## Ge5N8Si (I-4), Sb_Ge defect (site 2 of 2), 1-in-10 replacement
LDA results
remark: doubtful: it includes the strain energy of another functional's geometry
substitution energy: 3.61 eV